| formula | symmetry | case | method | remark | result |
|---|---|---|---|---|---|
| Bi₂YbO₄I | P4/mmm | S_{O} center, 1 in 16 | DFT (r2SCAN) | doubtful: two programs disagree under PBEsol | N(E) within ~0.4 eV of EF 1.421 states/eV per atom |
| tungsten diphosphide (WP₂) | Cmc2₁ | - | hybrid DFT (HSE06) | - | N(E) within ~0.4 eV of EF 0.133 states/eV per atom |
| Ca2Pd4InSn | P-3m1 | - | DFT (r2SCAN) | - | N(E) within ~0.4 eV of EF 0.438 states/eV per atom |
| Pd₂NiCo₂Si₁₀ | Immm | - | vdW-DF-cx | - | N(E) within ~0.4 eV of EF 0.221 states/eV per atom |
| WC-type tungsten mononitride | - | Se_{N} center, 1 in 18 | MS1 | - | N(E) within ~0.4 eV of EF 0.486 states/eV per atom |
| ZnCu₃Ni₄ | I4/mmm | - | optB86b-vdW | - | N(E) within ~0.4 eV of EF 1.330 states/eV per atom |
| Zn₃AgBa₂Sb₄ | C222 | Sn_{Sb} center (site 1 of 3), 1 in 12 | DFT (r2SCAN) | - | N(E) within ~0.4 eV of EF 0.224 states/eV per atom |
| CoMn₂B₂ | Cmmm | Ni_{Mn} center, 25% Ni | WC | - | N(E) within ~0.4 eV of EF 0.716 states/eV per atom; spin polarization near the Fermi level -15.52 %; total magnetic moment per cell 8.044 μB; maximum local spin moment 1.911 μB |